First-principles data

Calculations on tetragonal MgCu2GeSe4 [#82] with SevenNet-l3i5 (machine-learned potential) yield an elastic stiffness coefficient c44 of 25.14 GPa, a Poisson's ratio νH in the Hill approximation of 0.356, a longitudinal wave speed cL in a polycrystal of 4.139 km/s, a transverse elastic wave velocity in the polycrystal of 1.960 km/s and a Debye temperature derived from elastic moduli of 229.6 K.
Calculations on tetragonal Mo3TaHf2 [#99] with PET-OMat-S (machine-learned potential) yield an elastic stiffness coefficient c44 of 39.39 GPa, a Poisson's ratio νH in the Hill approximation of 0.357, a longitudinal wave speed cL in a polycrystal of 4.332 km/s, a transverse elastic wave velocity in the polycrystal of 2.045 km/s and a Debye temperature derived from elastic moduli of 261.8 K.
Calculations on tetragonal Ag3Au4 [#139] with EAM (force field) yield an elastic stiffness coefficient c44 of 46.06 GPa, a Poisson's ratio νH in the Hill approximation of 0.386, a longitudinal wave speed cL in a polycrystal of 3.261 km/s, a transverse elastic wave velocity in the polycrystal of 1.408 km/s and a Debye temperature derived from elastic moduli of 184.5 K.
With MACE-MPA-0 (machine-learned potential), we obtain for tetragonal Sc2N [#141] an elastic stiffness coefficient c44 of 96.73 GPa, a Poisson's ratio νH in the Hill approximation of 0.218, a longitudinal wave speed cL in a polycrystal of 7.747 km/s, a transverse elastic wave velocity in the polycrystal of 4.651 km/s and a Debye temperature derived from elastic moduli of 610.0 K.
With PET-OMat-S (machine-learned potential), we obtain for trigonal Zn7HgS4Se4 [#156] an elastic stiffness coefficient c44 of 24.73 GPa, a Poisson's ratio νH in the Hill approximation of 0.296, a longitudinal wave speed cL in a polycrystal of 4.359 km/s, a transverse elastic wave velocity in the polycrystal of 2.348 km/s and a Debye temperature derived from elastic moduli of 275.7 K.
Calculations on trigonal Al2Ga3La [#164] with MACE-MPA-0 (machine-learned potential) yield an elastic stiffness coefficient c44 of 17.02 GPa, a Poisson's ratio νH in the Hill approximation of 0.373, a longitudinal wave speed cL in a polycrystal of 4.024 km/s, a transverse elastic wave velocity in the polycrystal of 1.813 km/s and a Debye temperature derived from elastic moduli of 222.9 K.
Calculations on RbMgSbCl6 [P312] with PET-OMat-S (machine-learned potential) yield an elastic stiffness coefficient c44 of 5.67 GPa, a Poisson's ratio νH in the Hill approximation of 0.321, a longitudinal wave speed cL in a polycrystal of 2.992 km/s, a transverse elastic wave velocity in the polycrystal of 1.536 km/s and a Debye temperature derived from elastic moduli of 160.0 K.
Calculations on hexagonal AgCu3 [#187] with EAM (force field) yield an elastic stiffness coefficient c44 of 21.43 GPa, a Poisson's ratio νH in the Hill approximation of 0.405, a longitudinal wave speed cL in a polycrystal of 4.000 km/s, a transverse elastic wave velocity in the polycrystal of 1.597 km/s and a Debye temperature derived from elastic moduli of 225.7 K.
Calculations on tetragonal PdLaAsF [#129] with PET-MAD-S 1.6 (machine-learned potential) (remark: doubtful: it relaxed to a cell whose proportions differ from the given one's by over 8%) yield an elastic stiffness coefficient c44 of 56.40 GPa, a Poisson's ratio νH in the Hill approximation of 0.324, a longitudinal wave speed cL in a polycrystal of 4.356 km/s, a transverse elastic wave velocity in the polycrystal of 2.223 km/s and a Debye temperature derived from elastic moduli of 282.6 K.
Calculations on Ti3N [R-3c] with MACE-MPA-0 (machine-learned potential) yield an elastic stiffness coefficient c44 of 68.88 GPa, a Poisson's ratio νH in the Hill approximation of 0.299, a longitudinal wave speed cL in a polycrystal of 6.925 km/s, a transverse elastic wave velocity in the polycrystal of 3.705 km/s and a Debye temperature derived from elastic moduli of 513.4 K.
With MACE-MPA-0 (machine-learned potential), we obtain for trigonal BGaAlP3 [#156] an elastic stiffness coefficient c44 of 37.13 GPa, a Poisson's ratio νH in the Hill approximation of 0.318, a HV (empirical estimate) of 5.740 GPa, a longitudinal wave speed cL in a polycrystal of 6.745 km/s, a transverse elastic wave velocity in the polycrystal of 3.487 km/s and a Debye temperature derived from elastic moduli of 445.6 K.
Calculations on cubic PdCuY2 [#225] with PBEsol yield an elastic stiffness coefficient c44 of 35.82 GPa, a Drude ħω_p (rms average over x, y and z) of 5.418 eV, a directionally averaged resistivity–mean free path product of 9.357 10⁻¹⁶ Ω m², a Poisson's ratio νH in the Hill approximation of 0.330, a longitudinal wave speed cL in a polycrystal of 4.373 km/s and a transverse elastic wave velocity in the polycrystal of 2.204 km/s.
Calculations on InGa4P5 [R3m] with GFN1-xTB (tight binding) yield an elastic stiffness coefficient c44 of 32.90 GPa, a Poisson's ratio νH in the Hill approximation of 0.277, a HV (empirical estimate) of 5.603 GPa, a longitudinal wave speed cL in a polycrystal of 5.508 km/s, a transverse elastic wave velocity in the polycrystal of 3.060 km/s and a Debye temperature derived from elastic moduli of 356.9 K.
Calculations on Zr2Cu2GeSiSb2 [P-4m2] with PET-MAD-S 1.6 (machine-learned potential) yield an elastic stiffness coefficient c44 of 40.00 GPa, a Poisson's ratio νH in the Hill approximation of 0.302, a longitudinal wave speed cL in a polycrystal of 4.839 km/s, a transverse elastic wave velocity in the polycrystal of 2.577 km/s and a Debye temperature derived from elastic moduli of 324.1 K.
Calculations on tetragonal ZrScP2 [#141] with PET-OMAD-S (machine-learned potential) yield an elastic stiffness coefficient c44 of 39.34 GPa, a Poisson's ratio νH in the Hill approximation of 0.268, a longitudinal wave speed cL in a polycrystal of 6.762 km/s, a transverse elastic wave velocity in the polycrystal of 3.809 km/s and a Debye temperature derived from elastic moduli of 482.3 K.
With PET-OMat-S (machine-learned potential), we obtain for rhombohedral Sn3Mg5Se8 [#166] an elastic stiffness coefficient c44 of 34.72 GPa, a Poisson's ratio νH in the Hill approximation of 0.266, a longitudinal wave speed cL in a polycrystal of 4.359 km/s, a transverse elastic wave velocity in the polycrystal of 2.463 km/s and a Debye temperature derived from elastic moduli of 283.7 K.
Calculations on tetragonal BeK2O2 [#139] with MACE-MPA-0 (machine-learned potential) yield an elastic stiffness coefficient c44 of 5.39 GPa, a Poisson's ratio νH in the Hill approximation of 0.336, a longitudinal wave speed cL in a polycrystal of 4.697 km/s, a transverse elastic wave velocity in the polycrystal of 2.337 km/s and a Debye temperature derived from elastic moduli of 294.4 K.
With PET-OMat-S (machine-learned potential), we obtain for tetragonal Al3P2As [#119] an elastic stiffness coefficient c44 of 56.46 GPa, a Poisson's ratio νH in the Hill approximation of 0.260, a HV (empirical estimate) of 6.652 GPa, a longitudinal wave speed cL in a polycrystal of 6.998 km/s, a transverse elastic wave velocity in the polycrystal of 3.984 km/s and a Debye temperature derived from elastic moduli of 472.5 K.
Calculations on rhombohedral CuCs5Sb2 [#166] with PET-OMat-S (machine-learned potential) yield an elastic stiffness coefficient c44 of 1.46 GPa, a Poisson's ratio νH in the Hill approximation of 0.364, a longitudinal wave speed cL in a polycrystal of 1.978 km/s, a transverse elastic wave velocity in the polycrystal of 0.915 km/s and a Debye temperature derived from elastic moduli of 85.57 K.
With PET-OMat-S (machine-learned potential), we obtain for trigonal Pb2Ag2ScCa [#164] an elastic stiffness coefficient c44 of 18.83 GPa, a Poisson's ratio νH in the Hill approximation of 0.312, a longitudinal wave speed cL in a polycrystal of 3.030 km/s, a transverse elastic wave velocity in the polycrystal of 1.583 km/s and a Debye temperature derived from elastic moduli of 180.7 K.
Calculations on tetragonal Al2Y4O [#139] with MACE-MPA-0 (machine-learned potential) yield an elastic stiffness coefficient c44 of 15.73 GPa, a Poisson's ratio νH in the Hill approximation of 0.300, a longitudinal wave speed cL in a polycrystal of 4.944 km/s, a transverse elastic wave velocity in the polycrystal of 2.645 km/s and a Debye temperature derived from elastic moduli of 304.0 K.
With SG4, we obtain for trigonal Sn2Ge7Si3 [#156] an elastic stiffness coefficient c44 of 32.49 GPa, a Poisson's ratio νH in the Hill approximation of 0.269, a HV (empirical estimate) of 5.493 GPa, a longitudinal wave speed cL in a polycrystal of 4.867 km/s, a transverse elastic wave velocity in the polycrystal of 2.736 km/s and a Debye temperature derived from elastic moduli of 315.8 K.
Calculations on rhombohedral VInO2 [#166] with PET-OMat-S (machine-learned potential) yield an elastic stiffness coefficient c44 of 34.54 GPa, a Poisson's ratio νH in the Hill approximation of 0.356, a longitudinal wave speed cL in a polycrystal of 5.259 km/s, a transverse elastic wave velocity in the polycrystal of 2.483 km/s and a Debye temperature derived from elastic moduli of 347.6 K.
With Stillinger-Weber (force field), we obtain for rhombohedral Zn7Se2Te5 [#160] an elastic stiffness coefficient c44 of 24.31 GPa, a Poisson's ratio νH in the Hill approximation of 0.322, a longitudinal wave speed cL in a polycrystal of 4.288 km/s, a transverse elastic wave velocity in the polycrystal of 2.197 km/s and a Debye temperature derived from elastic moduli of 245.1 K.